RPBE//rev-vdW-DF2 gives the surface step H₂O* + I* → HI* + OH* on the (111) face of molybdenum (remark: not checked against measurements) a reaction energy for separately adsorbed reactants and products of 1.52 eV.